Calculated properties

Ca3TaN3 (space group Cmcm)
functional: r²SCAN with spin–orbit coupling
valence spin splitting: 0.00 meV
valence spin splitting coefficient α: 0.00 eV Å
conduction spin splitting: 0.00 meV
conduction spin splitting coefficient α: 0.00 eV Å

MgTiPd2Bi2 (space group I-42d)
functional: r²SCAN with spin–orbit coupling
valence spin splitting: 0.00 meV
conduction spin splitting: 0.00 meV

Li2SrGeS4 (space group I-42m)
functional: r²SCAN with spin–orbit coupling
valence spin splitting: 0.00 meV
conduction spin splitting: 0.00 meV

C13H16O (space group Cc)
functional: r²SCAN with spin–orbit coupling
valence spin splitting: 0.00 meV
conduction spin splitting: 0.00 meV

SrAu2SiS4 (space group I222)
functional: r²SCAN with spin–orbit coupling
valence spin splitting: 12 meV
valence spin splitting coefficient α: 0.24 eV Å
conduction spin splitting: 8 meV
conduction spin splitting coefficient α: 0.24 eV Å

LiTlHgTe2 (space group C2/m)
functional: r²SCAN with spin–orbit coupling
valence spin splitting: 0.00 meV
valence spin splitting coefficient α: 0.00 eV Å
conduction spin splitting: 0.00 meV
conduction spin splitting coefficient α: 0.00 eV Å

RbPTeO5 (space group P-1)
functional: r²SCAN with spin–orbit coupling
valence spin splitting: 0.00 meV
valence spin splitting coefficient α: 0.00 eV Å
conduction spin splitting: 0.00 meV
conduction spin splitting coefficient α: 0.00 eV Å

Ba2AgCuTe2F2 (space group P-4m2)
functional: r²SCAN with spin–orbit coupling
valence spin splitting: 0.00 meV
conduction spin splitting: 0.00 meV
conduction spin splitting coefficient α: 0.11 eV Å

PbTeF6 (space group P21/c)
functional: r²SCAN with spin–orbit coupling
valence spin splitting: 0.00 meV
valence spin splitting coefficient α: 0.00 eV Å
conduction spin splitting: 0.00 meV
conduction spin splitting coefficient α: 0.00 eV Å

Ag3MoO3F3 (space group R3)
functional: r²SCAN with spin–orbit coupling
valence spin splitting: 82 meV
conduction spin splitting: 0.00 meV

Sr3LaV3O12 (space group Cm)
functional: r²SCAN with spin–orbit coupling
valence spin splitting: 0.00 meV
conduction spin splitting: 0.00 meV

CuAuGa2S4 (space group I-4)
functional: r²SCAN with spin–orbit coupling
valence spin splitting: 9 meV
valence spin splitting coefficient α: 0.19 eV Å
conduction spin splitting: 0.00 meV
conduction spin splitting coefficient α: 0.11 eV Å

RbPaOCl4 (space group C2/m)
functional: r²SCAN with spin–orbit coupling
valence spin splitting: 0.00 meV
valence spin splitting coefficient α: 0.00 eV Å
conduction spin splitting: 0.00 meV
conduction spin splitting coefficient α: 0.00 eV Å

Mg4SnGe (space group P4/mmm)
functional: r²SCAN with spin–orbit coupling
valence spin splitting: 0.00 meV
valence spin splitting coefficient α: 0.00 eV Å
conduction spin splitting: 0.00 meV
conduction spin splitting coefficient α: 0.00 eV Å

KLiHfO3 (space group Cmcm)
functional: r²SCAN with spin–orbit coupling
valence spin splitting: 0.00 meV
valence spin splitting coefficient α: 0.00 eV Å
conduction spin splitting: 0.00 meV
conduction spin splitting coefficient α: 0.00 eV Å

La2OSe2 (space group Ibam)
functional: r²SCAN with spin–orbit coupling
valence spin splitting: 0.00 meV
valence spin splitting coefficient α: 0.00 eV Å
conduction spin splitting: 0.00 meV
conduction spin splitting coefficient α: 0.00 eV Å

RbNaY2Cl8 (space group P2/m)
functional: r²SCAN with spin–orbit coupling
valence spin splitting: 0.00 meV
valence spin splitting coefficient α: 0.00 eV Å
conduction spin splitting: 0.00 meV
conduction spin splitting coefficient α: 0.00 eV Å

CsGeClF2 (space group P21/m)
functional: r²SCAN with spin–orbit coupling
valence spin splitting: 0.00 meV
valence spin splitting coefficient α: 0.00 eV Å
conduction spin splitting: 0.00 meV
conduction spin splitting coefficient α: 0.00 eV Å

CsAgSe (space group Cmcm)
functional: r²SCAN with spin–orbit coupling
valence spin splitting: 0.00 meV
valence spin splitting coefficient α: 0.00 eV Å
conduction spin splitting: 0.00 meV
conduction spin splitting coefficient α: 0.00 eV Å

AgPtIO6 (space group P-31c)
functional: r²SCAN with spin–orbit coupling
valence spin splitting: 0.00 meV
valence spin splitting coefficient α: 0.00 eV Å
conduction spin splitting: 0.00 meV
conduction spin splitting coefficient α: 0.00 eV Å

Cs2LiVSe4 (space group Fddd)
functional: r²SCAN with spin–orbit coupling
valence spin splitting: 0.00 meV
valence spin splitting coefficient α: 0.00 eV Å
conduction spin splitting: 0.00 meV
conduction spin splitting coefficient α: 0.00 eV Å

Cs2PtCl4 (space group P4/mmm)
functional: r²SCAN with spin–orbit coupling
valence spin splitting: 0.00 meV
valence spin splitting coefficient α: 0.00 eV Å
conduction spin splitting: 0.00 meV
conduction spin splitting coefficient α: 0.00 eV Å

Li2ScO2F (space group Pmmn)
functional: r²SCAN with spin–orbit coupling
valence spin splitting: 0.00 meV
valence spin splitting coefficient α: 0.00 eV Å
conduction spin splitting: 0.00 meV
conduction spin splitting coefficient α: 0.00 eV Å

Sr2BiRhO6 (space group C2/m)
functional: r²SCAN with spin–orbit coupling
valence spin splitting: 0.00 meV
valence spin splitting coefficient α: 0.00 eV Å
conduction spin splitting: 0.00 meV
conduction spin splitting coefficient α: 0.00 eV Å

Cs2Ca3Cl8 (space group C2/m)
functional: r²SCAN with spin–orbit coupling
valence spin splitting: 0.00 meV
valence spin splitting coefficient α: 0.00 eV Å
conduction spin splitting: 0.00 meV
conduction spin splitting coefficient α: 0.00 eV Å

C14H12Ag2N8S2 (space group Aea2)
functional: r²SCAN with spin–orbit coupling
valence spin splitting: 16 meV
valence spin splitting coefficient α: 0.19 eV Å
conduction spin splitting: 0.00 meV

Al2SnS4 (space group Cccm)
functional: r²SCAN with spin–orbit coupling
valence spin splitting: 0.00 meV
valence spin splitting coefficient α: 0.00 eV Å
conduction spin splitting: 0.00 meV
conduction spin splitting coefficient α: 0.00 eV Å

CdAl2I8 (space group C2/m)
functional: r²SCAN with spin–orbit coupling
valence spin splitting: 0.00 meV
valence spin splitting coefficient α: 0.00 eV Å
conduction spin splitting: 0.00 meV
conduction spin splitting coefficient α: 0.00 eV Å

NaBaScF6 (space group P-31c)
functional: r²SCAN with spin–orbit coupling
valence spin splitting: 0.00 meV
valence spin splitting coefficient α: 0.00 eV Å
conduction spin splitting: 0.00 meV
conduction spin splitting coefficient α: 0.00 eV Å

C20H19ClN2O (space group P1)
functional: r²SCAN with spin–orbit coupling
valence spin splitting: 21 meV
conduction spin splitting: 0.00 meV

CsRbTlBr3 (space group P21/m)
functional: r²SCAN with spin–orbit coupling
valence spin splitting: 0.00 meV
valence spin splitting coefficient α: 0.00 eV Å
conduction spin splitting: 0.00 meV
conduction spin splitting coefficient α: 0.00 eV Å

C7H16ClNO4 (space group P21)
functional: r²SCAN with spin–orbit coupling
valence spin splitting: 5 meV
conduction spin splitting: 0.00 meV